Simulation summary

In2Ba3Ge4 (space group C2/m, no. 12)
functional: r2SCAN
main component Vzz of the EFG tensor at In: -0.87 ×10²¹ V/m²
In-site field-gradient asymmetry parameter: 0.18
In quadrupolar coupling magnitude: 16.3 MHz
highest ν_NQR(In): 2.70 MHz